Crystal  Space group  Functional  Formation energy [eV/atom]
KLiBi₂O₆  R32, rhombohedral  DFT-PBE  -0.96